According to harmonic transition-state theory on rev-vdW-DF2, SiH₃N(CH₃)₂* → SiH₂N(CH₃)₂* + H* on Si-terminated TiSi(210) (b < c < a) (remark: this method missed its lab check on barriers) has a decadic logarithm of the forward rate coefficient in s⁻¹ at 200 °C of 13.0, a decadic logarithm of the forward rate coefficient in s⁻¹ at 300 °C of 13.1, a decadic logarithm of the forward rate coefficient in s⁻¹ at 400 °C of 13.1, a log10 kb (s⁻¹ per site, unit coverages) at 300 °C of 10.7 and a log₁₀ of the surface reaction probability per collision from the gas phase at 300 °C of 0.0.
According to DFT-r2SCAN, β-Ga₂O₃:Ta (C2/m) with [Ta] = 1.6×10²¹ cm⁻³ (4.17% of the Ga sites) (periodic array of neutral dopants, site beside 6 O, at the undoped r2SCAN lattice, no spin-orbit coupling) (remark: the same calculation in HSE06 missed its lab check) has an EF − E_VBM of 4.391 eV, a blue shift of the absorption edge of 1.438 eV, an electron effective mass from the plasma frequency of 0.503 m_0 and a ħω_p of 2.09 eV.
At the RPBE on r2SCAN+rVV10 geometries level, Au/h-BN free-standing monolayer with a pentagon-heptagon grain boundary, tilt angle 21.8°, homoelemental N-N bonds (one Au atom) (remark: the same calculation in r2SCAN+rVV10 missed its lab check) shows a depth of the deepest binding site below the free-atom energy (positive if bound) of 0.01 eV, an energy at the penetration transition state, referenced to the free atom of 3.80 eV, an energy relative to an adatom on the pristine sheet at its deepest site of -0.20 eV and a saddle-point energy for permeation through the sheet, relative to an adatom on the pristine sheet of 3.61 eV.
At the DFT-PBEsol level, As(Ge) in tetragonal germanium dioxide (charge +1) shows an on-site force constant of As along the softest direction of 26.0 eV/Å², a middle eigenvalue of the on-site force-constant matrix of As of 29.0 eV/Å² and an on-site force constant of As along the stiffest direction of 41.1 eV/Å².
At the rev-vdW-DF2 level, subsurface interstitial H under the Si-terminated IrSi(011) surface (axes b < a < c, the most weakly bound atom of an adsorbed layer of 10.2 H atoms/nm² (8 per cell), with the others left on the surface, most stable site 2.15 to 4.3 Å deep) (remark: a whole plane shifted sideways, so it may depend on the slab's size) shows a H height above the topmost atoms of the clean surface of -4.55 Å, a nearest-neighbor H–Ir distance of 1.84 Å, a nearest-neighbor H–Si distance of 2.24 Å, a r(H···H) to the closest other H in the layer of 5.46 Å and a partial charge on H from Bader analysis of -0.04 e.
At the harmonic transition-state theory on optB88-vdW//rev-vdW-DF2 level, splitting of Mo(PF₂)(PF₃)₃* into co-products Mo(PF₂)(PF₃)₂* and PF₃* on the (110) face of molybdenum (remark: the same calculation in rev-vdW-DF2 missed its lab check on barriers; no saddle, as the path falls straight to the products) shows a decadic logarithm of the forward rate coefficient in s⁻¹ at 200 °C of 11.1, a decadic logarithm of the forward rate coefficient in s⁻¹ at 300 °C of 11.5, a decadic logarithm of the forward rate coefficient in s⁻¹ at 400 °C of 11.8 and a log10 kb (s⁻¹ per site, unit coverages) at 300 °C of 8.4.
At the r2SCAN on PBEsol geometries level, a random distribution of tantalum vacancies in tantalum disilicide (space group P6₂22) (5.8 per 100 lattice sites, or 17% of the Ta sites) shows a density of states at the Fermi level of 0.27 states/(eV atom).
At the HISS level, missing O atom near the interface of amorphous HfO₂ with amorphous InGaZn₄O₇ (0.2 Å into the amorphous HfO2 from interface 1, at a site bonded to 2 Hf + 1 Zn) (remark: one site in one model; shallow levels aren't counted; the defect moves or rebonds away from this site; a lower structure may be missing) shows an only stable charge state within the gap of amorphous InGaZn₄O₇ of 2 e.
According to harmonic transition-state theory on r2SCAN+rVV10//rev-vdW-DF2, the surface reaction HF(ads) → F(ads) + H(ads) on Si-terminated C49-phase TiSi₂(021) (a < c < b setting) (remark: the same calculation in rev-vdW-DF2 missed its lab check on barriers) has a decadic logarithm of the forward rate coefficient in s⁻¹ at 200 °C of 12.5, a decadic logarithm of the forward rate coefficient in s⁻¹ at 300 °C of 12.3, a decadic logarithm of the forward rate coefficient in s⁻¹ at 400 °C of 12.2, a log10 kb (s⁻¹ per site, unit coverages) at 300 °C of -1.7 and a log₁₀ of the surface reaction probability per collision from the gas phase at 300 °C of -0.1.
At the ωB97X-D3(BJ) level, gaseous Ga(PH3)⁻ (triplet, anion of: (phosphine)gallium) shows a Ga–P distance of 2.554 Å.
At the r2SCAN+rVV10 level, MgO with the sodium chloride structure ((001) film at 0% biaxial strain, space group Fm-3m) (remark: not checked against measurements) shows a mean Mg–X distance (X = bonded atom) of 2.093 Å, a shortest Mg–X bond (X = any bonded atom) of 2.093 Å, an effective coordination number of Mg of 6, a largest deviation of Mg from its ideal lattice site of 0.00 Å and a largest deviation of O from its ideal lattice site of 0.00 Å.
According to ωB97M-V/SMD//B3LYP-D4, Si–Si bond oxidation in Si(SiH₃)(OH)F-SiH₃ (Si cluster model) by aqueous HO₂⁻ (3 further explicit waters, etchant at 1 mol/L, multistep oxidation) (remark: this method missed its lab check) has a relative electronic energy of the pre-reactive complex (separated reactants set to zero) of -79.7 kJ mol⁻¹, an Eel(TS1) − Eel(separated reactants) for Si–O bond formation with 2 H transfers of -35.7 kJ mol⁻¹, an electronic energy of the intermediate adduct with respect to the isolated reactants of -102.8 kJ mol⁻¹, an electronic energy of the second transition state relative to the separated reactants (Si-O forms, Si-Si breaks and O-O breaks) of -68.5 kJ/mol and an electronic energy of the product complex relative to the isolated reactants of -631.2 kJ mol⁻¹.